First-principles data

With r²SCAN, we obtain for an O atom (bonded to 1 Ga and 3 Zn at 1.84 to 2.07 Å) in low-density a-InGaZnO4 model with ρ = 4.75 g·cm⁻³ (defect-free, quenched sample 3) (remark: such values missed their lab check; a learned potential made the glass) a quadrupole coupling C_Q of ¹⁷O of 2.94 MHz and a field-gradient asymmetry η of 0.85.
Calculations on the B–vacancy complex in W (Im-3m) (B next to 5 W, including the vacancy's formation, B taken from α-rhombohedral B) with RPBE on rescaled r2SCAN geometries (remark: not checked against measurements) yield a solution energy (without zero-point energy) of 2.65 eV.
Calculations on initially unpassivated, dimerized germanium (100) in the buckled p(2×2) structure, after adsorbing 0.8 oxygen atoms per nm² (1.28 nm² cell) with HSE06//r2SCAN+rVV10 (remark: a rebuilt layer, which a real surface needn't reach; r2SCAN+rVV10 missed its lab check on level shifts) yield a highest occupied level of the slab (relative to vacuum) of -5.12 eV and a lowest unoccupied level of the slab (relative to vacuum) of -4.29 eV.
With HSE06 on r2SCAN geometries, we obtain for nickel replacing silicon at the Shockley partial of 90° character in Si (Fd-3m) (Burgers vector 1/6⟨112⟩, line along ⟨110⟩, glide plane (111), core structure: glide set, with the double-period reconstruction, one defect per 15.4 Å of line) (remark: the same calculation in r2SCAN missed its lab check) a binding energy to the dislocation (positive if they attract, Fermi level 0.09 eV above the valence band) of 1.27 eV and a binding energy to the dislocation (positive if they attract, Fermi level 0.97 eV above the valence band) of 1.30 eV.
Calculations on the gas-phase reaction SiMe3(OiPr) → SiMe2(OiPr) + Me with a collision-limit estimate on ωB97M(2)//PBE0-D3(BJ) (remark: not checked against measurements) yield a log10 of an upper bound on the high-pressure rate constant in s⁻¹ (200 °C) of -24.8, a log10 of an upper bound on the high-pressure rate constant in s⁻¹ (300 °C) of -17.2 and a log10 of an upper bound on the high-pressure rate constant in s⁻¹ (400 °C) of -11.9.
With LAK, we obtain for TiAs2 (Pnnm) (r2SCAN structure, axes c < a < b) a ballistic conductance per area (across the (001) plane) of 0.120 ×10¹⁵ S/m², a ballistic conductance per area (across the (100) plane) of 0.0796 ×10¹⁵ S/m², a ballistic conductance per area (across the (010) plane) of 0.153 ×10¹⁵ S/m², a ballistic conductance per area (across the (110) plane) of 0.108 ×10¹⁵ S/m², a ballistic conductance per area (across the (101) plane) of 0.119 ×10¹⁵ S/m² and a ballistic conductance per area (across the (011) plane) of 0.124 ×10¹⁵ S/m².
With CCSD(T)//ωB97X-D3(BJ), we obtain for electron-impact ion-pair formation from gas-phase WSF2 giving WF2⁺ and S⁻ (remark: not checked against measurements) a thermochemical threshold energy at 0 K of 11.87 eV.
With rev-vdW-DF2, we obtain for the elementary step CHOH* + * → COH* + H* on TaSi2(10-12) with Si termination (remark: not checked against measurements; the surface itself rearranges) a reaction energy (each species adsorbed separately) of -0.02 eV.
Calculations on gaseous ReH4⁻ (quintet, anion of: rhenium tetrahydride) with r2SCAN-D4//ωB97X-D3(BJ) yield an electronic energy of the triplet relative to the quintet of 0.26 eV and an electronic energy of the singlet relative to the quintet of 0.17 eV.
Calculations on the gas-phase dissociative ionization e⁻ + SiH2(NMe2)2 → SiH(NMe2)2⁺ + H + 2 e⁻ with CCSD(T)//ωB97X-D3(BJ) (remark: not checked against measurements) yield a thermochemical threshold energy at 0 K of 9.30 eV.
Calculations on decomposition of surface-bound Co(PF3) to Co* and PF3* on Al/Co-terminated CoAl (110) with harmonic transition-state theory on rev-vdW-DF2 (remark: this method missed its lab check on barriers; the saddle has no imaginary mode on a rigid slab; an earlier saddle may be higher; the saddle is mainly another motion than the bond's breaking) yield a log10 of the forward rate constant in s⁻¹ (200 °C) of 12.2, a log10 of the forward rate constant in s⁻¹ (300 °C) of 12.2 and a log10 of the forward rate constant in s⁻¹ (400 °C) of 12.2.
Calculations on tricarbonyl(trimethylenemethane)ruthenium adsorbed on a full inhibitor layer of bis(dimethylamino)dimethylsilane (bound by SiMe2(NMe2)2 + H* → SiC4H12N* + C2H7N; 1.8 per nm²) on amorphous Al2O3 with 7.2 OH per nm² (1.11 nm² cell, gas at 10 Pa) with transition-state theory on r2SCAN+rVV10 (remark: not checked against measurements; one patch of a glass that a learned potential made; the slab has a lower form; with estimated vibrations) yield a log10 of the equilibrium fractional coverage by the intact molecule, ignoring reactions (250 °C) of -9.2.
Calculations on a surface Ru atom (bonded to 6 Al and 4 Ru, and to C of the adsorbate; 0.1 Å above the adsorbate-free surface's top heavy atom; one of 2 alike) beside intact adsorbed CoCp(CO)2 on pristine RuAl(110) (coverage 1.00 per nm²) with r2SCAN ΔSCF on r2SCAN+rVV10 geometries (remark: its lab check passed, but had no case like this) yield a core-level Ru 3d5/2 binding-energy shift (relative to the substrate's own line) of 0.45 eV, an initial-state part of the Ru 3d5/2 shift (relative to the substrate's own line) of 0.41 eV and a final-state (screening) part of the Ru 3d5/2 shift (relative to the substrate's own line) of 0.04 eV.
With harmonic transition-state theory on RPBE//rev-vdW-DF2, we obtain for the reaction SiF4* → SiF3* + F* on Si-terminated tetragonal MoSi2(112) precovered with 14.5 F per nm² (1.24 nm² cell) (remark: the surface itself rearranges; the layer rearranges into a higher form than its reference, and a lower one may exist; an adsorbed state may be short-lived; the layer has a lower arrangement that the search missed; counts from the reactant's rearranged layer; the top may be too high, as its layer is in a higher form than the reactant's; may include a further rebuilding of the surface; only an estimate, as no saddle converged) a log10 of the backward rate constant in s⁻¹ (300 °C, per site at unit coverages) of -8.1.
With optB88-vdW//rev-vdW-DF2, we obtain for AlH(CH3) on Al/Sc-terminated Al3Sc(111) at an initial Al adatom coverage of 16.4 × 10¹⁴ cm⁻² (1.16 nm² cell) (remark: the same calculation in rev-vdW-DF2 missed its lab check on clean surfaces; the surface itself rearranges; an adsorbed state may be short-lived) a formation energy (against Al(s) and CH4(g)) of -0.06 eV and a change in adsorption energy from the clean surface (positive if weaker) of 0.39 eV.
With HSE, we obtain for amorphous indium gallium zinc oxide (In:Ga:Zn = 3:1:1 in atomic ratio) with interstitial hydrogen (168-atom sample no. 3, Fermi level at the conduction band minimum, against ½H2) (remark: a learned potential made the glass; not checked against measurements) a formation energy at the most stable site (charge +1) of -1.35 eV and a formation energy at the most stable site (charge -1, counting only the hydride at -1) of 1.20 eV.
Calculations on substitutional vanadium on the boron site in c-BN (in its lowest form at each charge) with r²SCAN (remark: not checked against measurements) yield a lowest principal value of the elastic dipole (positive if it expands the crystal) (charge +1, Fermi level at the valence band top) of 23.8 eV, a middle principal value of the elastic dipole (positive if it expands the crystal) (charge +1, Fermi level at the valence band top) of 23.8 eV and a highest principal value of the elastic dipole (positive if it expands the crystal) (charge +1, Fermi level at the valence band top) of 28.2 eV.
With HSE, we obtain for an O-vacancy defect with 2 added H near the interface of amorphous SiO2 on amorphous InGaZnO4, model 2 (2.3 Å into the amorphous InGaZnO4 from interface 1) (remark: one site in one model; the defect moves or rebonds away from this site; an unsure charge correction; a lower structure may be missing; the passivant doesn't stay bonded at the defect; its depth differs with its charge; not checked against measurements) a passivation reaction energy (negative if exothermic) exchanging atoms with H2 molecules (Fermi level at mid-gap of amorphous InGaZnO4) of -3.50 eV.
Calculations on orthorhombic Pca2_1 ZrO2 with La and Gd on 3.12% and 3.12% of the cation sites and compensating V_O on 1.56% of the O sites (stress-free, one quasi-random Zr30LaGdO63 cell, single domain, axis 1 the long one and 3 along the polarization as counted from fluorite) with LDA (remark: not checked against measurements) yield a piezoelectric constant d33 of -4.2 pm/V, a piezoelectric constant d31 of 0.2 pm/V, a piezoelectric constant d32 of -3.8 pm/V, a piezoelectric constant d15 of -1.6 pm/V, a piezoelectric constant d24 of 9.1 pm/V and a piezoelectric constant d33,f of a clamped film (along c) of -5.42 pm/V.
With RPBE//r2SCAN+rVV10, we obtain for a neutral As atom on N's site in N-adatom 2×2 surface of GaN(0001), covered with H (1.05 nm² cell) (remark: r2SCAN+rVV10 missed its lab check) a segregation energy from the sixth atomic layer to an adatom's place (negative if favourable) of -3.15 eV, a segregation energy from the sixth atomic layer to the second atomic layer (negative if favourable) of -3.39 eV and a segregation energy from the sixth atomic layer to the fourth atomic layer (negative if favourable) of -0.29 eV.
Calculations on the appearance of Cl⁺ from gaseous WF4Cl under electron impact (co-products: WF4 + 2 e⁻) with B2GP-PLYP-D3(BJ)//ωB97X-D3(BJ) (remark: not checked against measurements) yield a thermochemical threshold energy at 0 K of 16.15 eV.
Calculations on solid Sr(C5Me5)2(C4H10O) (C4H10O has SMILES CCOCC) (molecular crystal, space group P212121, 4 formula units per primitive cell, an ordered model of a disordered crystal) with PBE0-D4//rev-vdW-DF2 (remark: the same calculation in rev-vdW-DF2 missed its lab check on differences between like compounds) yield a static sublimation energy (no vibrations) of 120.8 kJ/mol, a sublimation enthalpy at 298 K (estimated as the static energy minus 2RT) of 115.8 kJ/mol and a D4 dispersion part of the static sublimation energy of 128.0 kJ/mol.
With LAK on r2SCAN geometries, we obtain for a hydroxyl's O at interstitial H (charge +1) in amorphous phase of In-Ga-Zn-O with 2:2:1 cation stoichiometry (remark: such values missed their lab check; a learned potential made the glass; some sites include a lasting rearrangement of the glass) a size of the quadrupole coupling C_Q of ¹⁷O (mean over the 3 sites where it's bonded to 2 In and 1 Ga) of 5.92 MHz, a size of the quadrupole coupling C_Q of ¹⁷O (mean over the 4 sites where it's bonded to 2 In and 1 Zn) of 5.67 MHz, a size of the quadrupole coupling C_Q of ¹⁷O (mean over the 3 sites where it's bonded to 3 In) of 4.50 MHz, a size of the quadrupole coupling C_Q of ¹⁷O (mean over the 5 sites where it's bonded to 1 In and 1 Ga) of 5.40 MHz, a size of the quadrupole coupling C_Q of ¹⁷O (mean over the 4 sites where it's bonded to 1 In, 1 Ga and 1 Zn) of 5.90 MHz and a size of the quadrupole coupling C_Q of ¹⁷O (mean over the 3 sites where it's bonded to 1 In and 1 Zn) of 6.10 MHz.
With PBE0-D3(BJ)//ωB97X-D3(BJ), we obtain for the gas-phase electron-impact dissociative ionization e + CuClBr → CuBr⁺ + Cl + 2e (remark: not checked against measurements; the double hybrid and the other functionals disagree) a thermochemical threshold energy at 0 K of 12.22 eV.